An O atom (bonded to 1 In, 2 Ga and 1 Zn; 2.73 Å from the defect) at an O vacancy (charge +2; the missing O was bonded to 2 Ga and 1 Zn; nearest metals Ga at 1.9 Å, Ga at 2.0 Å, Zn at 2.7 Å, Zn at 2.8 Å and Zn at 3.2 Å) in amorphous InGaZnO4 generated with a cooling rate of 3 K/ps was studied in DFT-r2SCAN (remark: not checked against measurements; a learned potential made the glass; without the cell's charged background, about 0.2 eV higher per unit of positive charge; with the core hole its sign may differ), where its initial-state ΔBE(O 1s) vs. the O mean in the defect-free film equals 0.54 eV and its initial-state O 1s core-level binding energy shift relative to the same atom in the defect-free structure equals 0.55 eV.